- β-Si3N4(0001) with 6.0 NH2 and 6.0 NH per nm², reaction N-SiH2I* + H → N-SiHI* + H2 (hydrogen abstraction by a radical; following N-H* + SiH2I2 → N-SiH2I* + HI; the grafted Si is bonded to one NH of the surface), 1.50 nm² cell: r2SCAN+rVV10 (remark: not checked against measurements) final-state energy with the by-product desorbed, referenced to the isolated reactants -0.78 eV, E(adsorbed products before desorption) − E(separated reactants) -0.83 eV, volatile by-product desorption energy 0.05 eV
- otherwise H-covered Si(001) with a (2×1) reconstruction, reaction Ge2H6(g) → GeH3* + GeH3* (dissociative adsorption; GeH3 goes to the Si atom and GeH3 to the Sb atom) at the two atoms of one dimer (bare Si and bare Sb), slab model with a 2.36 nm² lateral cell: HSE06-D3(BJ)//r2SCAN+rVV10 with a ωB97M-V cluster correction (remark: not checked against measurements; other bonds change too; the surface rearranged as it relaxed) ΔE_rxn from the separated reactants to the product -0.45 eV
- SiOCH, modeled as methylated amorphous SiO2 with 2.8 Si-CH3 and 1.4 OH per nm², reaction O-H* + Ta(NtBu)(NMe2)3 → O-Ta(NtBu)(NMe2)2* + HNMe2 (Ta(NtBu)(NMe2)3 = (tert-butylimido)tris(dimethylamido)tantalum), 1.45 nm² of surface per supercell: rev-vdW-DF2//r2SCAN+rVV10 (remark: not checked against measurements; one patch of a glass that a learned potential made; the slab may have a lower form) reaction energy to the adsorbed products, relative to the separated reactants -1.93 eV, ΔE_r for non-interacting reactants going to non-interacting products -1.36 eV, energy required to desorb the gaseous product 0.57 eV
- the reaction Ta(NH3)Br4* → Ta(NH3)Br3* + Br* on N-terminated ε-TaN(10-11): RPBE//rev-vdW-DF2 (remark: this method puts whole depositions too far uphill) reaction energy for separately adsorbed reactants and products -1.11 eV
- splitting of Mo(PF2)(PF3)* into co-products Mo(PF3)* and PF2* on the (110) face of molybdenum: r2SCAN+rVV10//rev-vdW-DF2 (remark: this method puts whole depositions too far uphill) reaction energy for separately adsorbed reactants and products 0.06 eV
- reaction Mo(N(CH3)2)3(NH)* + H* → Mo(N(CH3)2)2(NH)* + HN(CH3)2* on Mo/N-terminated β-Mo2N(001): r2SCAN+rVV10//rev-vdW-DF2 (remark: this method puts whole depositions too far uphill) reaction energy for separately adsorbed reactants and products 0.05 eV
- hydroxylated anatase TiO2(001) carrying 4.7 singly coordinated OH per nm², etch step *Ti + *OH + HBr(g) → *Ti-Br + H2O(g) (HBr turning OH into H2O), periodic surface cell, 1.28 nm² in area: RPBE//r2SCAN+rVV10 (remark: not checked against measurements; other bonds change too) energy of reaction at the most favorable site found, from isolated reactants to desorbed products 0.02 eV
- the reaction Al(N(CH3)2)3F* → Al(N(CH3)2)3* + F* on Al-terminated Al3Ti(110): rev-vdW-DF2 (remark: this method puts whole depositions too far uphill) reaction energy for separately adsorbed reactants and products 0.02 eV
- reaction Ru(C2H5)Cp(CO)2* → Ru(cyclo[CCHCHCHCH])(C2H5)(CO)2* + H* on Ru(10-15): r2SCAN+rVV10//rev-vdW-DF2 (remark: this method puts whole depositions too far uphill) reaction energy for separately adsorbed reactants and products -1.78 eV
- H-covered Si(001)-2×1, with its top two layers of Ge, reaction H* + H* → H2(g) (recombinative desorption; both atoms leave one Ge atom) with both atoms from the first of two neighbouring top atoms that aren't dimerised (GeH-H and GeH-H), slab model with a 2.36 nm² lateral cell: ωB97M-V//r2SCAN+rVV10 with a CCSD(T) cluster correction (remark: not checked against measurements) reaction energy to the separated products 1.07 eV, energy change of reaction up to the adsorbed products 1.26 eV
- reaction AlH(EtCp)* → AlH* + (EtCp)* on Al/Ni-terminated NiAl(110): rev-vdW-DF2 (remark: this method puts whole depositions too far uphill) reaction energy for separately adsorbed reactants and products 0.37 eV
- otherwise H-covered diamond(111), reaction CH3* → CH2* + H* (decomposition of an adsorbed fragment; the group's H moves to a surface C atom that is two bonds from its site) at two neighbouring top atoms (C-CH3 and bare C), simulation box cross-sectional area: 0.88 nm2: RPBE//r2SCAN+rVV10 (remark: not checked against measurements) reaction energy 0.11 eV
- dissociation of adsorbed SiHCH3 into adsorbed SiCH3 and H on W(110): optB88-vdW//rev-vdW-DF2 (remark: not checked against measurements) reaction energy for separately adsorbed reactants and products -0.42 eV
- unpassivated clean GaN(10-10) surface, reaction SiH2Cl2(g) → SiH2Cl* + Cl* (dissociative adsorption; SiH2Cl goes to the N atom and Cl to the Ga atom) at two bonded surface atoms (bare Ga and bare N), slab model with a 1.32 nm² lateral cell: HSE06-D3(BJ)//r2SCAN+rVV10 (remark: not checked against measurements) ΔE_rxn from the separated reactants to the product -3.22 eV
- clean (111) surface of platinum, reaction RuCpEt(CO)2 → Ru(C5H5)(CO)2* + Et* (RuCpEt(CO)2 = dicarbonyl(cyclopentadienyl)(ethyl)ruthenium), 1.07 nm² of surface per supercell: RPBE//r2SCAN+rVV10 (remark: not checked against measurements; its electronic state is in doubt) reaction energy to the adsorbed products, relative to the separated reactants -0.72 eV
- TiN (100), bare, reaction SiH2I2 → SiH2I* + I*, 1.16 nm² of surface per supercell: RPBE//r2SCAN+rVV10 (remark: not checked against measurements) reaction energy to the adsorbed products, relative to the separated reactants -0.90 eV
- amorphous WO3 slab with a surface OH density of 4.1 per nm², modeling the native oxide on tungsten, reaction [C4H9S]* + MoO2Cl2 → Cl* + [C4H9S]MoO2Cl at a full inhibitor layer of butanethiol (bound by BuSH + OH* → C4H9S* + H2O; 4.1 per nm²), less one molecule per cell,, 1.46 nm² of surface per supercell: rev-vdW-DF2//r2SCAN+rVV10 (remark: not checked against measurements; in the adsorbed product the ligand only bridges to the surface; one patch of a glass that a learned potential made; other bonds change too) reaction energy to the adsorbed products, relative to the separated reactants 0.10 eV
- clean (111) surface of copper, reaction Ru(EtCp)2 → C14H17Ru* + H* (by C-H scission; Ru(EtCp)2 = bis(ethylcyclopentadienyl)ruthenium) at a full inhibitor layer of iodoethane (bound by EtI → C2H5* + I*; 2.7 per nm²), less one molecule per cell,, 1.48 nm² of surface per supercell: r2SCAN+rVV10 (remark: not checked against measurements) reaction energy to the adsorbed products, relative to the separated reactants -0.87 eV
- a-MgSiO3, reaction Mg-O + HF → Mg-F + H-O of one molecule with one Mg-O bond, reaction at one typical 2.03 Å bond, where the attacked Mg has 5 O ligands and the departing O binds 1 Si and 2 Mg at 121° and 124° to that bond: r2SCAN+rVV10 (remark: this method missed its lab check on reaction energies; a learned potential made the glass; other bonds change too; the search is unsure in glasses with a metal; the molecule falls apart with no barrier; the attacked bond doesn't fully break) E(product) − E(empty glass) − E(free molecule) -0.65 eV
- AlN(0001) surface terminated by NH2 on three quarters of the top Al and by NH3 on the remaining quarter, reaction N-H* + Mo(NMe2)4 → N-Mo(NMe2)3* + HNMe2 (Mo(NMe2)4 = tetrakis(dimethylamido)molybdenum), 1.00 nm² of surface per supercell: optB88-vdW//r2SCAN+rVV10 (remark: not checked against measurements; a structure isn't fully relaxed; the polar slab has an unscreened field) ΔE_r for non-interacting reactants going to non-interacting products -0.31 eV
- hydroxylated MgO (111) surface carrying 13.1 bridging OH per square nanometre, reaction O-H* + O-Mg(C5H5)* → (O)2Mg* + CpH (later ligand exchange; following O-H* + MgCp2 → O-Mg(C5H5)* + CpH; the grafted Mg is bonded to one O and two OH of the surface), slab model with a 0.91 nm² lateral cell: r2SCAN+rVV10 (remark: not checked against measurements) reaction energy to the separated products 2.71 eV
- bond scission of adsorbed W(OH)F4 that gives WF4* and OH* on Si-terminated WSi2(112) with the tetragonal crystal structure: optB88-vdW//rev-vdW-DF2 (remark: this method puts whole depositions too far uphill) reaction energy for separately adsorbed reactants and products -0.22 eV
- dissociation of adsorbed CH2CHCCHCHCHC into adsorbed CHCHCCHCHCHC and H on Rh(111): r2SCAN+rVV10//rev-vdW-DF2 (remark: not checked against measurements; the slab's lower magnetic state isn't used) reaction energy for separately adsorbed reactants and products -0.20 eV
- a-Al2O3 with an OH site density of 7.2 sites/nm², reaction O-H* + MoOCl4 → O-MoOCl3* + HCl, 1.11 nm² of surface per supercell: optB88-vdW//r2SCAN+rVV10 (remark: not checked against measurements; one patch of a glass that a learned potential made; other bonds change too; the slab has a lower form) reaction energy to the adsorbed products, relative to the separated reactants -1.65 eV, ΔE_r for non-interacting reactants going to non-interacting products -1.11 eV, energy required to desorb the gaseous product 0.54 eV
- reaction SiF* → F* + Si* on Si/Ti-terminated Ti5Si3(0001): optB88-vdW//rev-vdW-DF2 (remark: not checked against measurements; the program warned about an electronic state) reaction energy for separately adsorbed reactants and products -1.25 eV
- loss of one H atom from adsorbed (CH3)3CNH to the surface, forming (CH3)3CN* and H*, on Si-terminated TaSi2(10-12): RPBE//rev-vdW-DF2 (remark: not checked against measurements) reaction energy for separately adsorbed reactants and products 0.42 eV
- the reaction Cu(dmap)* + H* → Cu* + Hdmap* on Al-terminated θ-CuAl2(001), Hdmap: 1-dimethylamino-2-propanol, dmap: 1-dimethylamino-2-propoxide: optB88-vdW//rev-vdW-DF2 (remark: this method puts whole depositions too far uphill; the surface itself rearranges) reaction energy for separately adsorbed reactants and products 1.18 eV
- a-Al2SiO5, reaction Al-O + H2O → Al-OH + H-O of one molecule with one Al-O bond, one representative bond of length 1.87 Å between the attacked Al (bound to 5 O) and the departing O (bound to 4 Al, at 84°, 123° and 138° to the bond): PBE0-D3(BJ) on r2SCAN+rVV10 geometries (remark: the same calculation in r2SCAN+rVV10 missed its lab check on reaction energies; a learned potential made the glass; other bonds change too; the search is unsure in glasses with a metal) E(product) − E(empty glass) − E(free molecule) 0.65 eV
- Si28B6P4O75 model of BPSG with three B and two P for every 14 Si, reaction P-O + NH3 → P-NH2 + H-O of one molecule with one P-O bond, at a representative 1.58 Å P–O bond, with the attacked P coordinated by 4 O, and the leaving O by 1 B and 1 P at 140° to that bond: PBE0-D3(BJ) on r2SCAN+rVV10 geometries (remark: the same calculation in r2SCAN+rVV10 missed its lab check on reaction energies; the glass is a bond-switching model; other bonds change too) E(product) − E(empty glass) − E(free molecule) -0.16 eV
- reaction C6H6* → CHCHCHCHCHCH* on Al-terminated γ-TiAl(110): RPBE//rev-vdW-DF2 (remark: not checked against measurements) reaction energy for separately adsorbed reactants and products 1.31 eV
- otherwise H-terminated Si(001)-2×1 with −1.5% in-plane strain, reaction Cl* + H* → HCl(g) (recombinative desorption; both atoms leave one Si atom) with both atoms from the first of two neighbouring top atoms that aren't dimerised (SiH-Cl and SiH-H), slab model with a 2.29 nm² lateral cell: HSE06-D3(BJ)//r2SCAN+rVV10 (remark: not checked against measurements) reaction energy to the separated products 2.40 eV, energy change of reaction up to the adsorbed products 2.08 eV, energy of desorption of the gaseous product 0.32 eV
- SiFN(CH3)2* → N(CH3)2* + SiF* on Ru/Si-terminated RuSi(110) with the CsCl structure: optB88-vdW//rev-vdW-DF2 (remark: not checked against measurements) reaction energy for separately adsorbed reactants and products 0.94 eV